Computed values

We ran RPBE on Sigma-3 (44-5)/(-2-27)[1-10] asymmetric tilt grain boundary in face-centered cubic Rh (remark: not checked against measurements) and found that its work of separation is 3.06 J/m².
We ran RPBE on the (503)[010] symmetric tilt grain boundary in β-Sn (remark: not checked against measurements; the work of separation may be too high; the cut leaves faces that lie above the crystal's plain ones; may depend on the cell's size; the boundary is a wide layer) and found that its work of separation is 0.44 J/m².
We ran PBEsol on a (32-54) twin boundary in TaN with the WC structure (remark: not checked against measurements) and found that its work of separation is 3.84 J/m².
We ran r2SCAN on the Σ3 (22-1)/(001)[1-10] asymmetric tilt grain boundary in fluorite CoSi2 (remark: not checked against measurements; may include another fault beside the boundary; a lower structure may exist; may not be converged) and found that its work of separation is 3.52 J/m².